First-principles data

* intermetallic ScNiAu2 in No. 119: r²SCAN electrons per atom (filled shells, Sc 3d) 2.0, band centre from the Fermi level (filled shells, Sc 3d) -2.89 eV, electrons per atom (filled shells, Ni 3d) 9.0, band centre from the Fermi level (filled shells, Ni 3d) -1.43 eV, electrons per atom (filled shells, Au 5d) 9.6, band centre from the Fermi level (filled shells, Au 5d) -5.28 eV
* intermetallic Zr3PdCu2 in No. 123: r²SCAN field gradient Vzz (Pd) -2.22 ×10²¹ V/m², field gradient's asymmetry (Pd) 0.00, quadrupole coupling size (Pd) 35.4 MHz, highest NQR line (Pd) 10.6 MHz, field gradient Vzz (Cu) 1.27 ×10²¹ V/m², field gradient's asymmetry (Cu) 0.00
* scandium copper gallium germanide Sc3CuGa3Ge2 in No. 189: r²SCAN (remark: metallic, and in good metals electrons carry most of the heat) bulk over shear modulus 1.89, longitudinal sound speed 5.25 km/s, transverse sound speed 2.93 km/s, mean sound speed 3.26 km/s, Debye temperature 376 K, minimum lattice thermal conductivity 0.93 W/(m K)
* silver titanium sulfide Ag3TiS4 in No. 215: r2SCAN+rVV10 mean Bader basin volume (Ag) 22.8 Å³, mean Bader basin volume (Ti) 9.6 Å³, mean Bader basin volume (S) 31.1 Å³